DFT (r2SCAN) run on titanium disilicide (Cmcm), Ag diffusion by exchange with a vacancy, on the Ti site, paired with a V_Ti, axes a < c < b finished: local magnetic moment on Ag in the transition state = 0 μ_B, transition-state relaxation volume = 16.1 Å^3, minimum Ag-Si distance at the transition state = 2.52 Å, minimum Ag-Ti distance at the transition state = 2.82 Å